Within r2SCAN+rVV10//rev-vdW-DF2, the reaction CCHC(O)CHC* → CCHCO* + CHC* on Ru(0001) (remark: not checked against measurements) is found to have a ΔrE for separately adsorbed species of 0.10 eV.
Within transition-state theory on r2SCAN+rVV10, the reaction [C3H7O]* + Hf(NMe2)4 → NMe2* + [C3H7O]Hf(NMe2)3 (Hf(NMe2)4 = tetrakis(dimethylamido)hafnium) at a full inhibitor layer of isopropanol (bound by iPrOH → C3H7O* + ½ H2; 4.0 per nm²), less one molecule per cell, on bare tungsten(110) (1.48 nm² supercell, gas pressure 10 Pa) (remark: not checked against measurements; from a constrained structure, not a true saddle; with estimated vibrations) is found to have a log10 of the site-normalised net rate (s⁻¹) at 150 °C, parallel reactions not considered of -13.4, a log10 of the site-normalised net rate (s⁻¹) at 250 °C, parallel reactions not considered of -12.2 and a log10 of the site-normalised net rate (s⁻¹) at 350 °C, parallel reactions not considered of -11.3.
Within r2SCAN+rVV10, a neutral Pb atom on Si's site in Cl-passivated Si(001)-(2×1) (surface supercell of 2.36 nm²) (remark: this method missed its lab check) is found to have an energy of the atom in the sixth layer relative to the ninth layer of -0.02 eV.
Fluorine on a lattice site in cubic diamond (carbon) (charge +1, defect conc. 1E20 cm-3, w/o free-carrier scattering) was studied in r2SCAN + T-matrix and Boltzmann transport (remark: this method missed its lab check on dopants that give free carriers), where its mean phonon relaxation rate due to defect scattering at 4 THz equals 0.69 ns⁻¹, its mean phonon relaxation rate due to defect scattering at 6 THz equals 6.2 ns⁻¹, its mean phonon relaxation rate due to defect scattering at 8 THz equals 120 ns⁻¹, its mean phonon relaxation rate due to defect scattering at 12 THz equals 71 ns⁻¹, its mean phonon relaxation rate due to defect scattering at 16 THz equals 100 ns⁻¹ and its mean phonon relaxation rate due to defect scattering at 24 THz equals 100 ns⁻¹.
Within HSE06, charge-compensated La/Ti co-doped polar orthorhombic Hf₀.₅Zr₀.₅O₂ (Pca2_1) with La on 6.25% and Ti on 3.12% of cation sites and vacancies on 1.56% of O sites (unstressed, one Zr₁₅Hf₁₄La₂TiO₆₃ special quasi-random structure, single-domain, long axis labelled 1, positive 3 along the polarization relative to the fluorite parent phase) (remark: not checked against measurements) is found to have a C44 of 83 GPa, a C55 of 61 GPa and a C66 of 102 GPa.
Within ωB97M-V//ωB97X-D3(BJ), the gas-phase protolysis Ni(CH2CHCH2)Cp + HCl → NiCpCl + CH3CHCH2 (remark: this method missed its lab check on activation energies) is found to have an activation enthalpy at 298 K relative to the separated reactants on the triplet surface of 73.8 kJ mol⁻¹.
Substitutional arsenic on the antimony site in gallium antimonide (at the chemical-potential limit giving the lowest formation energy, Δμ(As) = -0.46 eV, Δμ(Sb) = 0 eV (elemental references)) was studied in r2SCAN+rVV10 with HSE06 band edges (remark: an unsure finite-size correction; not checked against measurements), where its E_f(q = 0, EF = E_VBM) equals 0.20 eV and its formation energy with the Fermi level at midgap equals 0.20 eV.
Within B2GP-PLYP-D3(BJ)//ωB97X-D3(BJ), gaseous SnHBr2 (name: dibromohydridotin) (remark: not checked against measurements) is found to have a vertical ionization energy of 8.79 eV, an IP_ad of 7.93 eV, an EA_v of 2.56 eV, an adiabatic electron affinity of 3.30 eV and an anion vertical electron detachment energy (VEDE) of 3.70 eV.
A Cl atom (in CH3AlCl; bonded to Al) of reacted AlMe2Cl (split into CH3AlClF (with F from the slab, on F) and CH3 (on Si)) on Si(100)-(2×1) with two F atoms per dimer, one at each end (adsorbate coverage of 0.85 per nm²) was studied in r2SCAN on r2SCAN+rVV10 geometries (remark: other products may be lower), where its ground-state q_Bader(Cl) equals -0.79 e, its QTAIM charge of Cl in the presence of the core hole, including the hole's charge equals -0.01 e and its screening electrons gained by the adsorbate with the core hole (Bader count, which overstates charge transfer) equals 0.14.
Substitutional gold on the silicon site in zincblende GeSi was studied in HSE06 (remark: spin-orbit coupling matters here, and is left out; less sure for a partly filled d or f shell), where its (+/0) defect level above the top of the valence band equals 0.26 eV, its donor ionization energy (+/0) equals 0.84 eV, its acceptor ionization energy (0/-) equals 0.61 eV and its (0/-) defect level below the bottom of the conduction band equals 0.49 eV.
Within ωB97M-V//ωB97X-D3(BJ), the gas-phase ion-pair formation e⁻ + SiCl2(NMe2)2 → SiCl2(NMe2)⁺ + NMe2⁻ + e⁻ (remark: not checked against measurements) is found to have a minimum energy thermochemically required for the reaction at 0 K of 10.33 eV.
the Σ25 [11-2](534) symmetrical tilt grain boundary in face-centered cubic aluminum was studied in PBEsol (remark: the same calculation in r2SCAN missed its lab check), where its GBE (grain boundary energy) equals 0.525 J/m2.
Within RPBE on rescaled r2SCAN geometries, oxygen trapped by the titanium vacancy in titanium monosilicide in Pnma, #62 (O with 1 Si and 2 Ti neighbors, including Ti vacancy formation, chemical potentials from gaseous O₂ for O and the pure element for Ti) (remark: not checked against measurements) is found to have a solution energy without ZPE correction of 1.30 eV and a solution energy E_sol with r²SCAN ZPE of 1.32 eV.
An arsenic vacancy defect in gallium arsenide (charge 0, spin 1/2, about Cs symmetry, nucleus: As with 4 Ga at 2.45 to 2.49 Å, 2.49 Å from the atom with the most spin) was studied in r2SCAN on HSE06 geometries (remark: this charge is never the stable one; the isotropic part lacks core polarization; in a test radical the isotropic part was over 25% off the all-electron value), where its isotropic part of the ⁷⁵As hyperfine interaction equals 112 MHz and its ⁷⁵As anisotropic hyperfine constant b (A∥ = a + 2b) equals 14.4 MHz.
fcc Rh(100) with one adsorbed Rh atom per cell (116 Å² surface cell) was studied in LAK + Boltzmann transport (remark: the same calculation in r2SCAN missed its lab check), where its surface diffuseness 1 − p (0 = fully specular) equals 0.600, its Δρ·d per surface, thick-film limit equals 3.96 μΩ cm nm, its defect cross-section for diffuse scattering equals 18.5 Å² and its defect-induced increase in the resistivity-thickness product, scaled to a defect density of 1 nm⁻² equals 1.22 μΩ cm nm.
The reaction O-SiHCl2* + H2O → O-SiHCl(OH)* + HCl (co-reactant's ligand exchange; following O-H* + SiHCl3 → O-SiHCl2* + HCl; the grafted Si is bonded to one O of the surface) on a-SiO₂ surface, OH coverage 4.1 nm⁻² (surface supercell of 1.45 nm²) was studied in transition-state theory on HSE06-D3(BJ)//r2SCAN+rVV10 (remark: r2SCAN+rVV10 missed its lab check on barriers; one patch of a glass that a learned potential made), where its common logarithm of the rate constant in s⁻¹ for the adsorbed reactant to cross the barrier at 300 °C equals 5.9 and its common logarithm of the rate constant in s⁻¹ for the adsorbed reactant to cross the barrier at 400 °C equals 6.7.
Within r2SCAN, Hf₀.₅Zr₀.₅O₂ with the tetragonal P42/nmc structure (coherent with the (101) plane of the polar phase at -2% biaxial strain, in its own most stable orientation, one SQS supercell (Hf₁₆Zr₁₆O₆₄)) (remark: the same calculation in r2SCAN+rVV10 missed its lab check) is found to have a tr(ε^S)/3 (static, relative) of 48.5, a static permittivity normal to the film at fixed strain, with its fourfold axis at about 45° to the film's normal of 50.4, a lowest eigenvalue of the clamped static dielectric tensor of 17.1, an intermediate principal component of the static permittivity tensor (clamped) of 54.2 and a largest principal static dielectric constant at fixed strain of 74.2.
Substitutional manganese on the gallium site in gallium nitride (overall spin moment 3 μB when the defect charge is +1, 4 μB when it is 0) was studied in HISS (remark: from an extrapolated curve; such barriers missed their lab check, and real ones can be far lower), where its classical electron trapping barrier from configuration-coordinate potential energy curves, defect charge +1 before capture equals 1.97 eV and its classical hole capture barrier at charge 0 from the configuration coordinate diagram equals 0.04 eV.
a free-standing (01-12)-cut membrane of corundum-structured Ga₂O₃ (R-3c) comprising 4 cationic layers (indices based on a 5.0 × 5.0 × 13.4 Å unit cell, bare surfaces) was studied in r2SCAN+rVV10 (remark: not checked against measurements), where its mean QTAIM charge of the cations in cation plane 1 from the surface (top and bottom averaged) equals 1.92 e and its mean QTAIM charge of the cations in cation plane 2 from the surface (top and bottom averaged) equals 1.96 e.
SnO2 (P42/mnm) with Ti on 2.08% of the Sn sites (5.7×10²⁰ cm⁻³) (periodic array of neutral dopants, at the undoped r2SCAN lattice, no spin-orbit coupling) was studied in TASK on r2SCAN geometries (remark: the same calculation in HSE06 missed its lab check), where its calculated Eg(doped) − Eg(undoped), taken between host-like band edges equals 0.052 eV.
Within r2SCAN, an O atom (bonded to 2 In, 1 Ga and 1 Zn; 2.85 Å from the defect) at an O vacancy (charge +2; the missing O was bonded to 1 In, 1 Ga and 2 Zn; nearest metals Zn at 2.0 Å, Zn at 2.3 Å, In at 2.6 Å, Ga at 2.9 Å and Ga at 3.2 Å) in amorphous In-Ga-Zn oxide (In:Ga:Zn = 5:1:3) (remark: not checked against measurements; a learned potential made the glass; includes a lasting rearrangement of the glass; without the cell's charged background, about 0.2 eV higher per unit of positive charge; with the core hole its sign may differ) is found to have an initial-state O 1s core-level binding energy shift relative to the O average in the defect-free film of 0.23 eV and a change in the atom's initial-state O 1s binding energy on introducing the defect of -0.03 eV.
The reaction Si-C + H2O → Si-OH + H-C of one molecule with one Si-C bond in Si₄₀C₄₄H₆₀ model of a-SiC:H at 42 at% H (at one 1.92 Å bond picked for a low transition state, with the attacked Si bonded to 1 H and 3 C, and the leaving C to 4 Si at angles of 82°, 110° and 130° to the bond, at the transition state) was studied in r2SCAN+rVV10 (remark: the glass is a bond-switching model), where its net charge on the attacked Si by Bader partitioning equals 2.77 e, its atoms-in-molecules (AIM) net charge of the leaving carbon equals -2.56 e, its net atomic charge of the molecule's O from Bader analysis equals -1.43 e and its Bader charge of the transferred hydrogen equals 0.69 e.
Within PBEsol + non-self-consistent spin-orbit coupling, a freestanding 0.23-nm-thick (111)-oriented thin film of platinum in Fm-3m, #225 (1 monolayer) is found to have a N(EF) of 3.33 states/(eV atom).
Within rev-vdW-DF2 on r2SCAN+rVV10 geometries, an isolated Ag atom on unsupported graphene with a 21.8° tilt GB made up of five- and seven-membered rings (remark: not checked against measurements) is found to have a through-plane migration barrier across the sheet from the landing site of 7.43 eV.
Within optB88-vdW//r2SCAN+rVV10, the reaction SiMe3(OMe) → SiMe3* + OMe* (SiMe3(OMe) = methoxytrimethylsilane) on bare molybdenum(110) (supercell area of 1.12 nm²) (remark: not checked against measurements) is found to have a reaction energy from the separated reactants to the adsorbed products, with the surface annealed of -1.86 eV.
Within transition-state theory on r2SCAN+rVV10, the reaction O-H* + Ru(EtCp)(NC4H4) → O-Ru(NC4H4)* + EtCpH (Ru(EtCp)(NC4H4) = (ethylcyclopentadienyl)(pyrrolyl)ruthenium) on TiN(111) with a full monolayer of O at the next-layer N lattice sites and 1/3 ML H bonded to O (0.93 nm² supercell, gas pressure 10 Pa) (remark: this method missed its lab check on sticking probabilities; the path was followed in a higher electronic state; with estimated vibrations) is found to have a log10 of the site-normalised net rate (s⁻¹) at 150 °C, parallel reactions not considered of -15.6, a log10 of the site-normalised net rate (s⁻¹) at 250 °C, parallel reactions not considered of -12.2, a log10 of the site-normalised net rate (s⁻¹) at 350 °C, parallel reactions not considered of -10.4 and a log10 of the site-normalised net rate (s⁻¹) at 450 °C, parallel reactions not considered of -9.1.
Within r2SCAN, an In atom (with a share of the trapped electrons; neighbours O at 2.12, 2.20, 2.30 and 2.44 Å; nearest metal Zn at 2.60 Å; 1.69 Å from the defect) at an O vacancy (charge 0; the missing O was bonded to 1 In, 1 Ga and 1 Zn; nearest metals Zn at 1.7 Å, In at 1.7 Å, Ga at 2.8 Å, In at 3.1 Å and Ga at 3.3 Å) in amorphous InGaZnO₄ with a low mass density of 5.24 g cm⁻³ (remark: a learned potential made the glass) is found to have an increase in s-electron count within the atomic sphere relative to the same atom without the defect of 0.16.
Within ωB97M-V//r2SCAN+rVV10, SiMe2(NMe2)2 adsorbed on bare bixbyite In2O3(111) (coverage 0.56 per nm², intact) (remark: not checked against measurements) is found to have an adsorption energy (negative if bound) of -1.95 eV.
Interstitial C in monoclinic HfO2 in P21/c (in its lowest form at each charge) was studied in DD-r2SCAN (remark: not checked against measurements), where its (4+/2+) defect level above the top of the valence band equals 2.68 eV, its pressure coefficient of ε(+4/+2) − EV equals 17 meV/GPa and its pressure dependence of the (+4/+2) level depth below EC, d(EC − ET)/dP equals -9 meV/GPa.
The reaction N-H* + SiMe3(NMe2) → N-SiMe3* + HNMe2 (first ligand exchange) on β-Si3N4(10-10) with 4.5 NH2 and 4.5 NH per nm² (1.32 nm² cell) was studied in r2SCAN+rVV10, where its Bader charge on the reacting H atom in the transition state equals 0.46 e and its Bader charge on the reacting Si atom in the transition state equals 2.93 e.
Within r2SCAN-D4//ωB97X-D3(BJ), the gas-phase dissociative electron attachment e⁻ + SnH3Et → SnH2Et + H⁻ (remark: not checked against measurements) is found to have a minimum energy thermochemically required for the reaction at 0 K of 2.42 eV.
SiCl2SiCl3 adsorbed on Sc/Si-terminated ScSi(010) (axes c < a < b) was studied in rev-vdW-DF2 (remark: a bond is so stretched that an adsorbate may be little more than its pieces), where its shortest Cl-Sc distance (adsorbate Cl, surface Sc) equals 2.51 angstrom, its shortest Si-Sc distance (adsorbate Si, surface Sc) equals 2.71 angstrom, its shortest Si_ads–Si_surf distance equals 2.73 angstrom, its longest Cl-Si bond length in the adsorbate equals 2.31 angstrom and its Si–Si bond length in the adsorbate equals 2.40 angstrom.